Calculated properties

* C_i near SiO2/4H-SiC on the polar (0001) and (0001̄) faces (model 3), 3.6 Å into the 4H-SiC from interface 2, the C face, (000-1), of 4H-SiC against SiO2, bonded to 1 C + 3 Si at charge +2, bonded to 1 C + 3 Si at charge -2: HISS (remark: one site in one model; the same calculation in HSE06 missed its lab check) transition level above valence band of 4H-SiC (+2/+1) 0.98 eV, transition level above valence band of 4H-SiC (+1/0) 1.83 eV